DFT results

Compound  Symmetry  Case  Method  Remark  Result
wurtzite GaN with 8.33% Gd on the cation sublattice  -  (0001) film, εxx = εyy = +2%, single SQS cell (Ga44Gd4N48), lowest unconstrained switching pathway found, 48 f.u. switched  DFT (PBEsol)  not checked against measurements  switching barrier 85.6 meV per formula unit
wurtzite GaN  P63mc  gallium–nitrogen divacancy (V_{Ga}–V_{N}), charge +3, spin 3/2, about Cs symmetry, nucleus: N with 4 Ga at 1.93 to 1.96 Å, 2.99 Å from the atom with the most spin, mean of 2 alike  hybrid DFT (HSE06)  a state with opposed spins is lower; the ground state is unsure  principal ¹⁴N hyperfine value (smallest in size) 0.73 MHz; principal ¹⁴N hyperfine value (middle in size) 0.75 MHz; principal ¹⁴N hyperfine value (largest in size) 3.19 MHz; core-polarization part of the isotropic ¹⁴N hyperfine coupling -0.77 MHz
gaseous B(NH2)3  -  name: triaminoborane  r2SCAN-D4//ωB97X-D3(BJ)  this method's mean absolute error is over its lab check's limit  vertical ionization energy 8.62 eV
Mo2C  Pbcn  Al interstitial migration, b > c > a  optB86b-vdW on r2SCAN geometries  not checked against measurements  migration barrier (along [001]) 1.00 eV; migration barrier (in all three dimensions) 1.74 eV; solution energy at the highest saddle (against bulk Al) 5.35 eV
interfacial Ta at coincident Ru(0001)/TiN(001)  -  energetically preferred site, 1.01 nm² of interface per solute atom, 16:11 surface cells matched at 4.3°, mismatch strain of 3.1% and -0.2% taken up by TiN  DFT (r2SCAN)  an idealized interface, with no sites tried inside the TiN  shortest Ta-N distance from the solute 2.15 Å; shortest Ta-Ru distance from the solute 2.68 Å; shortest Ta-Ti distance from the solute 2.92 Å; Bader charge of the Ta solute 1.43 e; Voronoi volume of the Ta solute 14.2 Å³
dried amorphous SiO2, with strained, exposed Si and 1.4 free OH per nm²  -  reaction O-H* + SiMe3(NMe2) → O-SiMe3* + HNMe2 (first ligand exchange), surface cell area 1.45 nm²  r2SCAN+rVV10  one patch of a glass that a learned potential made  H-N distance at the transition state (a bond that the reaction forms) 1.03 Å; Si-O distance at the transition state (a bond that the reaction forms) 2.29 Å; O-H distance at the transition state (a bond that the reaction breaks) 1.87 Å; Si-N distance at the transition state (a bond that the reaction breaks) 1.91 Å; lower bound on the transition state's imaginary frequency 75 cm-1
gaseous tris(dimethylamido)bismuth (Bi(NMe2)3)  -  Bi atom (bonded to 3 N), free molecule  r2SCAN ΔSCF on r2SCAN+rVV10 geometries  its lab check passed, but lacked some of these elements; its calibration, in a metal, may not carry over  core-level Bi 4f7/2 binding energy (from the vacuum level, calibrated to one measured line) 163.76 eV
water-induced B–O bond scission in aqueous B(OH)2-OB(OH)2 (a molecular model of B2O3)  -  extra explicit H2O: 3, medium: pure water, path: associative, not the lowest found  LC-ωPBE-D3(BJ)/SMD//B3LYP-D4  this method missed its lab check  Gibbs energy barrier at 25 °C (largest rise from the reactants or any minimum reached first) 44.7 kJ/mol